Computed values

When Zr on La's site in BaLa2O4 (Fd-3m) (in the growth that favours it most) is calculated with r2SCAN with HSE06 band edges (remark: further charges may be stable), the formation energy with the Fermi level at midgap is -0.38 eV.
We ran r2SCAN with HSE06 band edges on Ta on Zr's site in HfZrO4 (Cmmm) (remark: further charges may be stable) and found that its photoluminescence linewidth at room temperature for recombination of a valence-band hole with the defect in charge state 0 is 0.73 eV.
We ran HSE06 on C on O's site in BaSi2O5 (Pnma) (site 4c at 0.34 0.25 0.04) and found that its E(−/2−) - E_VBM is 5.03 eV and its E_CBM - E(−/2−) is 1.58 eV.
We ran r2SCAN with HSE06 band edges on a N_O center in Ca₂Al₂Sn₂O₉ (Pbcn, orthorhombic) (Wyckoff position 4c at (0, 0.47, 0.25), growth conditions giving the defect its lowest formation energy) and found that its formation energy with the Fermi level at midgap is 2.81 eV.
When Ba(SH)₂ (P3̄m1, trigonal) is calculated with r2SCAN+rVV10, the computed monolayer bandgap Eg is 4.34 eV and the computed Eg,dir (monolayer) is 4.50 eV.
We ran HSE06 on the (100) surface plane of MnGeS₄ (C2/m, monoclinic) (terminated by 2 S, with MnGe beneath, from the bulk band edges) and found that its IP is 6.59 eV.
When diffusion of interstitial S in SiC (P6₃mc, hexagonal) (4H, q = 0) is calculated with HSE06, the migration energy for two-dimensional diffusion in the (0 0 1) plane is 1.41 eV.
When an In_S center in RbIn₅S₈ (C2/m, monoclinic) (Wyckoff 4i, x = 0.26, y = 0, z = 0.35, growth conditions giving the defect its lowest formation energy) is calculated with r2SCAN with HSE06 band edges (remark: further charges may be stable), the E_form at the VBM (q = +3) is -2.84 eV, the E_form at the VBM (q = +2) is -1.11 eV, the E_form at the VBM (q = +1) is 0.30 eV, the E_form at the VBM (q = -1) is 4.79 eV, the E_form at the VBM (q = -2) is 7.04 eV and the E_form at the VBM (q = -3) is 9.29 eV.
We ran r2SCAN+rVV10 on the (0001) surface plane of 4H-SnS₂ (P6₃mc, hexagonal) (S-terminated, with Sn beneath, from the bulk band edges) and found that its IP is 6.95 eV. As measured, SnS2 (P-3m1) has an ionisation energy of 6.54 eV.
We ran r2SCAN on a neutral Zn vacancy in MgZnO2 (Pmc21) (Zn-rich) and found that its defect formation energy without geometry optimisation is 7.21 eV and its Δμ_tot is 2 Bohr magnetons.
We ran r2SCAN on the (101̄0) surface plane of Ta₂GaC MAX phase (P6₃/mmc, hexagonal) (terminated by a half-occupied layer of C, with Ta₂Ga beneath) and found that its vacuum work function is 4.64 eV.
When interstitial Sr in SrB2S4 (P21/c) (in the growth that favours it most) is calculated with r2SCAN with HSE06 band edges (remark: further charges may be stable), the formation energy with the Fermi level at midgap is 5.34 eV.
When a nearest-neighbor Hf_Al–Zr_Al pair in w-AlN is calculated with r2SCAN, the E(2+/+) - E_VBM is 2.96 eV, the E(+/0) - E_VBM is 3.60 eV and the E(0/−) - E_VBM is 4.38 eV.
When the (100) surface of CrV3O9 (C2/c) (ending in half a plane of Cr over O) is calculated with r2SCAN+U, the position of filled surface states above the valence band edge is 0.37 eV, the bulk CBM minus lowest unoccupied surface-state energy is 0.23 eV and the scalar surface stress ½ Tr f (positive if tensile) is 0.4 N/m.
When an As_P center in CdSiAsP (I2₁2₁2₁, orthorhombic) (under the most favorable growth conditions for the defect) is calculated with r2SCAN with HSE06 band edges, the E_form at the VBM (q = +2) is 0.68 eV and the E_form at the VBM (q = 0) is 0.03 eV.
We ran r2SCAN+rVV10 on the (102̄) surface plane of C₁₆H₁₀AgClN₂O₄ (Pc, monoclinic) (terminated by 2 O, with AgHCl beneath, from the bulk band edges) and found that its IP is 7.04 eV.
We ran r2SCAN with HSE06 band edges on B on Si's site in beta-Si3N4 (P63/m) and found that its ZPL position for electron capture by a center of charge 0 is 4.74 eV, its structural relaxation energy after a defect of charge 0 captures an electron is 0.81 eV, its avg. phonon energy (e⁻ capture at q = 0) is 93 meV, its Huang–Rhys factor (lower bound) for electron capture in the 0 charge state is 8.7, its classical nonradiative multiphonon (NMP) barrier for electron capture in charge state 0 is 4.80 eV and its luminescence band maximum for radiative capture of an electron by the defect with charge 0 is 3.94 eV.
When the (310) surface plane of Y₂VO₄(PO₄) (I4̄m2, tetragonal) (terminated by O (out of YVO₂), with O, O, YP and O beneath, from the bulk band edges) is calculated with HSE06, the IP is 8.68 eV.
We ran r2SCAN+rVV10 on the (100) surface of HfSe3 (P21/m) (ending in Se over Se and Hf) and found that its surface energy is 0.37 J m-2.
We ran r2SCAN+rVV10 on the (001) surface plane of SrLaCuSe₃ (Cmcm, orthorhombic) (terminated by a half-occupied layer of SrCuSe, with Se beneath, from the bulk band edges) and found that its IP is 5.19 eV.
We ran r2SCAN+rVV10 with HSE06 band edges on Eu on W's site in W2SeS3 (Pm) (site 1a at 0 0 0) and found that its E(0/−) - E_VBM is 0.18 eV, its E_CBM - E(0/−) is 1.36 eV, its E(−/2−) - E_VBM is 0.69 eV, its E_CBM - E(−/2−) is 0.85 eV, its E(2−/3−) - E_VBM is 1.53 eV and its E_CBM - E(2−/3−) is 0.00 eV.
We ran HSE06 on a V_In center in Na₃Tm₂InSe₆ (C2/m, monoclinic) (remark: 4f levels left out) and found that its E(−/3−) - E_VBM is 1.07 eV and its E_CBM - E(−/3−) is 1.14 eV.
We ran r2SCAN with HSE06 band edges on Cl on O's site in YSc3O6 (P21/m) (site 2e at 0.12 0.25 0.96) and found that its E(+/0) - E_VBM is 4.23 eV and its E_CBM - E(+/0) is 0.04 eV.
We ran r2SCAN+rVV10 with HSE06 band edges on a V_S center in CsDyS₄ (P4/nbm, tetragonal) (under the most favorable growth conditions for the defect) and found that its formation energy with the Fermi level at midgap is 1.23 eV.
When NbOF3 (Cmcm) is calculated with r2SCAN+rVV10, the exfoliation energy is 26.5 meV/Å^2, the energy cost per atom of exfoliating a layer is 83 meV atom⁻¹, the IE (monolayer) is 10.12 eV, the depth of the monolayer conduction band minimum below the vacuum level is 6.96 eV and the layer thickness d (between outermost atomic centres) is 3.64 Å.
We ran r2SCAN on the (001) surface plane of CrB-type LaGa (LaGa-terminated, with LaGa beneath) and found that its surface energy is 1.01 J m-2.
When MnGaSe₃ (C2/m, monoclinic) is calculated with r2SCAN+rVV10, the layer thickness d (between outermost atomic centres) is 8.50 Å, the center-to-center distance between adjacent layers in the bulk is 10.01 Å and the shortest interlayer contact is 3.67 Å.
We ran r2SCAN on the (001) surface plane of La₂Ru₂Ga₃ (P1̄, triclinic) (terminated by a half-occupied layer of Ga, with Ru beneath) and found that its surface energy is 1.20 J m-2.
When the (101) surface plane of CuMg₇O₈ (P4/mmm, tetragonal) (Mg₂O₂-terminated, with Mg₂O₂ and Mg₂O₂ beneath) is calculated with r2SCAN, the vacuum work function is 3.72 eV.
We ran r2SCAN on the (001) surface plane of chondrodite (Mg₅Si₂O₈F₂) (O-terminated, with MgO beneath, from the bulk band edges) and found that its IP is 8.09 eV.
When an In_Ag center in AgIn₃P₂Te₂ (P4̄m2, tetragonal) is calculated with HSE06 (remark: further charges may be stable), the E(2+/+) - E_VBM is 0.69 eV, the E_CBM - E(2+/+) is 0.04 eV, the E(+/0) - E_VBM is 0.72 eV and the E_CBM - E(+/0) is 0.00 eV.
When the (110) surface plane of YV₂Al₂₀ (Fd3̄m, cubic) (YVAl₅-terminated, with 5 Al beneath) is calculated with r2SCAN, the vacuum work function is 4.15 eV.